Computed values

Calculations on one Bi atom on free-standing monolayer 1T-ZrS2 with two S vacancies, one in each face and as close as they can be (where it lands) with r2SCAN+rVV10 (remark: the spin state depends on the k-mesh) yield an atomic moment of bismuth by Hirshfeld analysis of 0.01 μB and a total magnetic moment of 1 μB.
Calculations on an O atom (bonded to 3 Ga; 3.26 Å from the defect) at interstitial H (charge -1; as a hydroxyl; nearest metals Ga at 2.6 Å, Ga at 2.6 Å, Ga at 2.8 Å, Ga at 2.9 Å and Ga at 3.1 Å) in amorphous Ga2O3 with r2SCAN (remark: not checked against measurements; a learned potential made the glass; metals trap two of the electrons, and in HSE06 such forms are almost never as stable as charge +1; includes a lasting rearrangement of the glass; without the cell's charged background, about 0.2 eV higher per unit of positive charge; with the core hole its sign may differ) yield an O 1s binding energy shift in the initial-state approximation, relative to the O mean in the pristine film of 0.41 eV and an O 1s binding energy shift without final-state effects, relative to the same atom in the absence of the defect of 0.32 eV.
With transition-state theory on HSE06-D3(BJ)//r2SCAN+rVV10, we obtain for the reaction N-H* + RuCp2 → N-Ru(C5H5)* + CpH (RuCp2 = bis(cyclopentadienyl)ruthenium) on β-Si$_3$N$_4$(0001) with mixed OH/NH termination (6.0 and 6.0 groups per nm², respectively) (1.50 nm² cell, gas at 10 Pa) (remark: r2SCAN+rVV10 missed its lab check on sticking probabilities; a higher saddle may lie on the way; a lower path may exist; a structure isn't fully relaxed; the slab has a lower form; with estimated vibrations) a log10 of the surface reaction rate constant relative to the adsorbed state, k in s⁻¹, T = 250 °C of -14.4.
With r2SCAN ΔSCF on r2SCAN+rVV10 geometries, we obtain for an F atom (in F4S, which has no bond to the surface; bonded to S; one of 2 alike) of reacted SF6 (split into F4S (with no bond to the surface) and 2 × F (on Si)) on (2×1)-reconstructed Si(100) surface with one Si–OH and one Si–H per dimer, all Si–OH on the same side of the row (coverage 0.85 per nm²) (remark: its lab check passed, but had no case like this; other products may be lower; less sure, as electrons probably drifted into a level that the hole pulls down) a F 1s BE (vs. E$_{vac}$ of the adsorbate-free surface, one-point calibration to experiment) of 692.73 eV.
Calculations on adsorbed S atom on the bare (110) surface of tungsten (coverage 0.88 per nm²) with r2SCAN+rVV10 yield a surface preparation energy (distortion to the adsorption geometry) of 0.17 eV, an interaction energy of the deformed adsorbate and surface of -6.76 eV, a non-local van der Waals contribution to the adsorption energy of -0.21 eV, a change in zero-point energy upon adsorption of 0.04 eV and a highest harmonic wavenumber of the adsorbate of 359 cm⁻¹.
Calculations on CH$_3$NCH$_2$/NiSi(111) with mixed Ni/Si termination with r2SCAN+rVV10//rev-vdW-DF2 (remark: the same calculation in rev-vdW-DF2 missed its lab check) yield an energy of adsorption (negative = exothermic) of -2.75 eV and a formation energy referenced to gas-phase CH$_4$, NH$_3$ and H$_2$ of 0.74 eV.
With LDA on r2SCAN geometries, we obtain for the intrinsic-type stacking fault on the (111) plane of cubic Au (gold) (Fm$\bar{3}$m) (under 3% tensile strain along the plane's normal, counting the work against that constant stress) (remark: not checked against measurements) a fault energy per unit area of 16.5 mJ/m².
With rev-vdW-DF2, we obtain for SiFCH3 adsorbed on Si-terminated C49-TiSi2(021) (axes a < c < b) (remark: this method missed its lab check) a formation energy (gas-phase reference states: CH$_4$, SiH$_4$, HF, H$_2$) of -1.61 eV.
With r2SCAN, we obtain for bcc Mo asymmetric Σ75 (3 $\bar{4}$ 0)/(2 $\bar{1}$1 10) GB, 52.2° misorientation, with interstitial N (site ranked 3 of 147 from the most stable by a learned potential, 0.67 solute atoms per nm²) (remark: not checked against measurements) an impurity segregation energy from the most stable site in the molybdenum bulk (negative if the impurity is bound) of -1.98 eV.
With HISS, we obtain for an O vacancy near the interface of SiO$_2$ on a Si$_{0.75}$Ge$_{0.25}$(001) layer strained to the Si lattice (0.1 Å into the amorphous SiO2 from interface 1, total charge 0, reaction: Si-Si + H2O → Si-OH + H-Si) (remark: one path at one site in one model; not checked against measurements) a ΔE‡ (forward) of 1.64 eV, a reverse energy barrier of 2.97 eV and a ΔE = E$_{final}$ − E$_{initial}$ of -1.33 eV.
Calculations on substitutional C at a top-layer Al site of the Al/Sc-terminated Al$_3$Sc(111) surface (C relaxes off the site) with RPBE on rescaled rev-vdW-DF2 geometries (remark: the same calculation in rev-vdW-DF2 missed its lab check on pure metals; run without spin, though it may be magnetic) yield an E$_{sub}$ (C from CH$_4$(g) − 2 H$_2$(g), Al to Al(s)) of 2.97 eV and a segregation energy E$_{seg}$ with respect to the same type of site at a depth of 4.9 Å (negative if this site is favoured) of -0.59 eV.
Calculations on F on C's site next to interstitial N in 4H-SiC (P63mc) (4H polytype, charge +1, spin 1/2, on the hexagonal site of C, about Cs symmetry, nucleus: C with 4 Si at 1.87 to 1.90 Å, 2.53 Å from the atom with the most spin) with r2SCAN on HSE06 geometries (remark: a lower, rearranged state exists; in a test radical the isotropic part was over 25% off the all-electron value) yield an A$_{iso}$(¹³C) of 36.5 MHz and an anisotropic ¹³C HFC A$_{aniso}$ (A∥ = A$_{iso}$ + 2A_aniso) of 10.2 MHz.
Calculations on an isolated neutral Ni–Cu atom pair (lowest electronic state found, head-on collision, by centre-of-mass energy) with scalar-relativistic Hartree-Fock (remark: not checked against measurements) yield a r$_{min}$ at 3000 eV of 0.3802 Å.
With optB88-vdW//rev-vdW-DF2, we obtain for an adlayer of PhEt on Ru(0001) (1.02 nm² cell, PhEt: ethylbenzene) (remark: not checked against measurements) a ΔE$_{ads}$ per adsorbate (mean, 1.0 nm^-2, negative = exothermic) of -2.38 eV, a ΔE$_{ads}$ per adsorbate (mean, 2.0 nm^-2, negative = exothermic) of -2.00 eV and a ΔE$_{ads}$ per adsorbate (mean, 2.9 nm^-2, negative = exothermic) of -1.37 eV.
With B2GP-PLYP-D3(BJ)//ωB97X-D3(BJ), we obtain for the gas-phase ion-pair process e⁻ + ZrF(OH)$_3$ → ZrF(OH)$_2$⁺ + OH⁻ + e⁻ (remark: not checked against measurements) a thermodynamic threshold energy at 0 K of 10.55 eV.
With PBEsol (partly with r2SCAN force constants) + T-matrix and Boltzmann transport, we obtain for a vacancy on O's site in wurtzite ZnO (P63mc) (neutral, 1e20 defects/cm³) (remark: the same calculation in r2SCAN missed its lab check; the longest shear waves are probably too slow; a lower structure may have been missed; this charge state may not be the stable one) an average rate of phonon scattering by defects at 0.5 THz of 0.030 ns⁻¹ and an average rate of phonon scattering by defects at 1 THz of 0.37 ns⁻¹.
Calculations on the aqueous conversion of [Al(C2H4NO2)(OH)(H2O)3]⁺ (octahedral, singlet, ligand bound by 1 amine N and 1 carboxyl O) to [Al(C2H5NO2)(OH)2(H2O)3]⁺ (octahedral, singlet, ligand bound by 1 carboxyl O, protonated at amine N) (balanced by liquid water; ligand, in any protonation state: glycinate) with PBE0-D3(BJ)/SMD//B3LYP-D4 with no outer waters (remark: not checked against measurements) yield a standard Gibbs energy change (ΔG°, 25 °C) of 22.6 kJ/mol.
Calculations on an O atom (bonded to 4 In; 2.53 Å from the defect) at interstitial H (charge -1; as a hydroxyl; nearest metals In at 2.6 Å, In at 2.7 Å, In at 2.7 Å, In at 3.2 Å and In at 3.2 Å) in am-In$_2$O$_3$ with r2SCAN (remark: such values missed their lab check; a learned potential made the glass; it may ionize in a larger cell; metals trap two of the electrons, and in HSE06 such forms are almost never as stable as charge +1; includes a lasting rearrangement of the glass) yield a NQCC C_Q for ¹⁷O of 2.97 MHz and an electric field gradient asymmetry parameter of 0.71.
Calculations on the $\mathrm{H_{i}}$ defect in o-hafnium dioxide (Pca2$_1$) (charge +1, C1 symmetry, local vibrational mode: the highest of 3, mainly a stretch of O-H) with r2SCAN yield a kinetic energy distribution (KED) fraction for the H atom in the defect of 0.94 and a fraction of the mode's kinetic energy on one O atom 0.97 Å from the defect H atom of 0.06.
Calculations on wz-Al$_{0.75}$Sc$_{0.25}$N with a cation-site La concentration of 8.33% ((0001) film at 0% biaxial strain, one quasi-random Al32Sc12La4N48 cell) with r2SCAN+rVV10 (remark: not checked against measurements) yield a longitudinal sound velocity v$_{33}$^D of 8.48 km s⁻¹.
With LC-ωPBE-D3(BJ)/SMD//B3LYP-D4, we obtain for F⁻-assisted hydrolysis of the Si–O bond in Si(OH)$_3$-OSi(OH)$_3$ (SiO$_2$ cluster model) in aqueous solution (3 further explicit waters, etchant at 1 mol/L, associative path) (remark: this method missed its lab check) a free energy of activation ΔG$_{act}$ (25 °C, max. rise from reactants or any prior minimum) of 66.7 kJ/mol and a log10 of the Eyring rate constant per bond (s⁻¹) at 25 °C and 1 M etchant of 1.1.
With PBEsol, we obtain for a single Cu adatom on one layer of pseudomorphic Ru on Ta(110) (remark: not checked against measurements; the clean slab's structure differs between functionals; the added element's arrangement is assumed) an adatom migration barrier for hopping in the most favorable direction of 0.633 eV.
With RPBE-D3//r2SCAN+rVV10, we obtain for HfCl$_4$ adsorbed at the bare (110) facet of InP (coverage 0.68 per nm², intact) (remark: the same calculation in r2SCAN+rVV10 missed its lab check) an adsorption energy, defined as E(adsorbate/surface) − E(surface) − E(free adsorbate) of -1.13 eV.
With HSE06 on r2SCAN geometries, we obtain for an O vacancy (charge +1; the missing O was bonded to 2 In and 1 Zn; nearest metals Zn at 1.8 Å, In at 2.2 Å, In at 2.3 Å, Zn at 3.2 Å and Zn at 3.3 Å) in amorphous ternary oxide containing indium and zinc in a mole ratio of 1 to 3 (remark: not checked against measurements; a learned potential made the glass; it may ionize in a larger cell; this form is never the stable one in HSE06) an rms EPR linewidth ΔB$_{rms}$ (whole pattern, In, Ga and H hyperfine structure) of 398.3 mT, an RMS field spread σ$_B$ of the whole In, Ga and H EPR hyperfine pattern about its center of gravity (largest single-nucleus contribution excluded) of 26.3 mT and a normalized participation ratio of the spin density (~150-atom cell) of 0.045.
With r2SCAN + Boltzmann transport, we obtain for bcc W(110) under a thin melt-quenched Ta layer (layer of 28 atoms per nm², mean of 2 samples, 114 Å² surface cell) (remark: this method missed its lab check; a learned potential made the layer; so thin a layer can crystallize, which makes the result depend on the cell; the samples are probably one ordered structure) a diffuse scattering fraction 1 - p (0 for specular scattering) of 0.022, a surface-scattering contribution to the resistivity–thickness product per surface, thick-film limit, averaged over current directions of 0.31 μΩ cm nm, a dρ/d(1/t) per surface in the thick-film limit, J ∥ [001] of 0.22 μΩ cm nm and a dρ/d(1/t) per surface in the thick-film limit, J ∥ [1$\bar{1}$0] of 0.40 μΩ cm nm.
Calculations on the reaction 2 Ni(acac)2(g) + SiCl4(g) + 16 H2(g) → Ni2Si(s) + 10 C2H4(g) + 4 HCl(g) + 8 H2O(g) (acac: acetylacetonate) with CCSD(T) with measured sublimation enthalpies and rev-vdW-DF2's formation energy of the solid yield a 298 K reaction enthalpy of 1.86 eV.
With ωB97X-D3(BJ), we obtain for gaseous GeF(OH)3 (name: fluorotrihydroxygermane) a Ge–F distance of 1.732 Å, a center-to-ligand Ge-O separation of 1.746 Å, a narrowest F–Ge–O angle of 106 degrees, a largest F–Ge–O bond angle of 110 degrees, a narrowest O–Ge–O angle of 108 degrees and a max. bond angle O-Ge-O of 112 degrees.
With HSE06, we obtain for the $\mathrm{Mo_{i}}$ defect in hexagonal gallium(III) nitride (net spin 0 μB at charge +4 and 1 μB at charge +3, in a metastable form at charge +3) a (+4/+3) thermodynamic transition level above the valence band edge of 1.03 eV and a (+4/+3) thermodynamic transition level below the conduction band edge of 2.19 eV.
With r2SCAN, we obtain for an O atom (bonded to 2 In and 1 Ga; 3.75 Å from the defect) at interstitial H (charge -1; as H on metal; nearest metals Zn at 1.6 Å, Zn at 1.7 Å, Zn at 3.0 Å, Ga at 3.1 Å and Zn at 3.2 Å) in am-InGaZnO$_4$ (remark: such values missed their lab check; a learned potential made the glass; usually not the lowest form at this charge) a NQCC C_Q for ¹⁷O of 3.95 MHz and an electric field gradient asymmetry parameter of 0.74.
Calculations on hexafluorobutadiene adsorbed on bare anatase TiO2(101) (coverage 0.86 per nm², intact) with ωB97M-V//r2SCAN+rVV10 (remark: not checked against measurements; at best metastable, as a reacted form is lower in r2SCAN+rVV10) yield an adsorption energy, defined as E(adsorbate/surface) − E(surface) − E(free adsorbate) of -0.87 eV.
Calculations on the reaction Ru(acac)(CO)2* → Ru(acac)(CO)* + CO* on Al-terminated RuAl(100) (acac: acetylacetonate) with RPBE//rev-vdW-DF2 yield a forward barrier E$_a$,fwd, referenced to the adsorbed reactant of 1.59 eV.
With scalar-relativistic r2SCAN, we obtain for an isolated neutral P–Mn atom pair (lowest electronic state found, the interaction energy over the bare nuclei's repulsion) (remark: not checked against measurements) a screening function at r = 1.1 Å of 0.00771, a screening function at r = 1.2 Å of 0.00534, a screening function at r = 1.3 Å of 0.00359, a screening function at r = 1.4 Å of 0.00226, a screening function at r = 1.5 Å of 0.00128 and a screening function at r = 1.6 Å of 0.000547.